Simulation summary

Formula  Space group  System  Method  Isomer shift at Sn nuclei (CaSnO3 or SnO2 standard) [mm/s]  Quadrupole splitting ΔEQ of Sn [mm/s]  zz component of the Sn electric-field-gradient tensor in its principal axis system [×10²¹ V/m²]  tin electric field gradient (EFG) asymmetry parameter
Cl9Mg2SnTl3  P-3m1, #164  Mössbauer hyperfine parameters of 119Sn  r²SCAN+rVV10  4.42  0.19  -2.29  0.00